r²SCAN+rVV10 run on Ga2GeTe in P-4m2, no. 115 finished: E_form = -0.2 eV atom⁻¹
r²SCAN run on Th2C2Te in C2/c finished: D_calc = 9.33 g/cm3, energy above the lowest-energy combination of other phases = -110 meV per atom, cohesive energy (E_coh) = 6.79 eV atom⁻¹, density of states at the Fermi level = 0.24 per eV per atom
r²SCAN run on (3 3 1)-oriented C15 TaV2 surface in Fd-3m, no. 227 finished: γ_surf = 3.0 J m⁻²
the Boltzmann equation for a metal (on r²SCAN's electron-phonon coupling, with PBEsol's spin-orbit correction) run on LuPdGa2 in Cmcm, no. 63 finished: electron mean free path at 300 K = 8.02 nm, phonon-limited electrical resistivity at 300 K (r2SCAN, including any spin-orbit correction) = 20.92 micro-ohm cm, r2SCAN resistivity of a square wire of width 8 nm at 300 K, including any spin-orbit correction = 34.2 micro-ohm cm, Drude momentum relaxation time of electrons at 300 K in r2SCAN, with any spin-orbit coupling correction included = 10.7 fs, ρ_max/ρ_min over directions (r2SCAN, SOC-corrected where applicable) = 1.19, electrical resistivity due to phonon scattering at 300 K in the direction of highest conductivity (r²SCAN plus any spin-orbit coupling correction) = 19.33 micro-ohm cm
r²SCAN run on ScAl2CON in R-3m, no. 166 finished: a-axis lattice thermal conductivity at 300 K (r2SCAN, phonon BTE) = 32.50 W/mK, κL along b at 300 K (r2SCAN, phonon BTE) = 32.50 W/mK, κph ∥ c (300 K, BTE, r2SCAN) = 21.25 W/mK, MFP below which phonons contribute 50% of κ_lat at 300 K (r²SCAN, BTE) = 96.1 nm, average LTC at 300 K excluding isotope scattering, from r2SCAN Boltzmann transport calculations = 28.77 W/mK, τ_4ph⁻¹/τ_tot⁻¹ for heat-carrying modes (r2SCAN-BTE, T = 300 K) = 4.0 %
r²SCAN run on Ti2NbPd in Fm-3m, no. 225 finished: atomic volume = 16 Å³ per atom
r²SCAN run on VSbO4 in I41md finished: atomic volume = 11 Å³ per atom
r²SCAN+rVV10 run on CaRhBi in Pnma, no. 62 finished: bulk modulus = 83 GPa
r²SCAN+rVV10 run on CuAsSe in Pnma, no. 62 finished: E_form = -0.2 eV atom⁻¹
Boltzmann equation in PBEsol run on AlGeO3 in P-31m, temperature: 300 finished: mean κL at 300 K (BTE, PBEsol) = 39.64 W/mK, PBEsol Boltzmann-transport lattice thermal conductivity κl along the lowest-κ direction at 300 K = 28.58 W/mK, max/min anisotropy ratio of κ_lat at 300 K from Boltzmann transport calculations using the PBEsol functional = 1.58, mean relative phonon linewidth at 300 K (BTE, PBEsol) = 0.65 %, κC/(κP + κC) at T = 300 K (PBEsol phonon BTE) = 1.35 %
r²SCAN, with independent particles run on Ti8GeSi7 in P-1, no. 2 finished: k (film, λ = 365 nm) = 2.07, Re(ñ) of the film at 365 nm = 2.70
r²SCAN+rVV10 run on (0 1 3)-oriented TiSCl surface in Pmmn, no. 59 finished: γ_surf = 0.3 J m⁻²
r²SCAN run on Mg2AsN3 in Cmc21, no. 36 finished: calculated direct band gap = 3.43 eV
r²SCAN, for the best-conducting or the mean polarisation run on Tm3Ni3Al in Cmcm, no. 63 (remark: above a zero of ε1 at 5.77 eV that is too damped to count) finished: lowest plasmon excitation energy (polarization-averaged or polarized along the best-conducting direction) = 14.67 eV
r²SCAN+rVV10 run on Ga2BiSb in I-42d finished: light transmittance τv of a layer of thickness 10 nm under daylight illumination = 32 %, −Re(ε)/Im(ε) at a wavelength of 633 nm = 0.00, 633 nm reflectivity = 46 %, absolute reflectance anisotropy between polarizations at 633 nm = 2 points, color coordinate difference a* − b* = 3.7
r²SCAN run on MgTaRu2 in Fm-3m, no. 225 finished: magnetic moment = 0.0 μ_B/atom